DFT results

According to LDA, InGa5TlSb7 (R3m) has a ΔHf of -0.1 eV atom⁻¹.
At the r2SCAN+rVV10 level, In2BiPO8 (Immm) shows a ΔHf of -1.5 eV atom⁻¹.
According to r2SCAN, TiInSeS (R3m) has a ΔHf of -1.1 eV atom⁻¹.
At the r2SCAN+rVV10+SOC level, PdLaGe₂Si (I4mm) shows a ΔHf of -0.7 eV atom⁻¹.